DFT results

Calculations on the reaction NiCp2* → Ni(Cp)* + (Cp)* on Si-terminated NiSi2(111) with rev-vdW-DF2 (remark: this method puts whole depositions too far uphill) yield a reaction energy (each species adsorbed separately) of -1.87 eV.
With r²SCAN on r²SCAN+rVV10 geometries, we obtain for an F atom (bonded to C) of intact adsorbed CF on Ir(111), with a quarter layer of O in fcc hollows (2×2) (coverage 0.98 per nm²) (remark: at best metastable, as a reacted form is lower; a bond of the surface opens) a Bader charge of F (ground state) of -0.65 e, a Bader charge of F (with the core hole, counting its charge) of 0.03 e and an adsorbate's gain of Bader electrons with the core hole (which overstates the charge transfer) of 0.63.